* monoclinic Na3 S6 Sc2 Y1 (C2/m): r2SCAN meta-GGA effective electron mass in the b direction 0.61 m_e, conduction-band effective mass at 7° from the a axis 0.66 m_e, electron effective mass in a direction tilted 7 degrees from the perpendicular to the ab plane 1.0 m_e
* inverse spinel Zn2SnO4 (Imma): r2SCAN meta-GGA number of electrons in occupied 3d states per Zn atom 9.9, band center ε_3d − E_VBM of occupied Zn states -4.55 eV, number of electrons in occupied 5s states per Sn atom 0.6, band center ε_5s − E_VBM of occupied Sn states -6.88 eV, number of electrons in occupied 5p states per Sn atom 0.9, band center ε_5p − E_VBM of occupied Sn states -4.53 eV